## SrBPO5 (P3121)
evGW0 from r²SCAN results
smallest direct gap from eigenvalue self-consistent GW0: 9.29 eV

## RhSnTa (F-43m)
evGW0 from r²SCAN results
smallest direct gap from eigenvalue self-consistent GW0: 1.86 eV

## Ba$_8$Bi$_4$O$_{17}$ (Cm)
evGW0 from r²SCAN results
smallest direct gap from eigenvalue self-consistent GW0: 2.50 eV

## ferroelectric LiTaO3 (R3c)
evGW0 from r²SCAN results
smallest direct gap from eigenvalue self-consistent GW0: 6.21 eV
experimental value: smallest direct gap = 4.9 eV (298 K)

## O$_{13}$Ti$_8$ (R-3)
evGW0 from r²SCAN results
smallest direct gap from eigenvalue self-consistent GW0: 0.64 eV